Simulation summary

## NbSiC2 [R3m]
GGA-PBEsol results
volumetric mass density: 4.960 g/cc
mean NN distance: 1.953 Å
lattice parameter a: 3.184 Å
lattice parameter c: 16.59 Å
average Nb-site bond length (4 nearest neighbors): 2.074 Å

## CuAgInGaO4 [#156]
GGA-PBE results
volumetric mass density: 6.529 g/cc
mean NN distance: 2.012 Å
lattice parameter a: 3.184 Å
lattice parameter c: 12.16 Å
average Ag-site bond length (2 nearest neighbors): 2.111 Å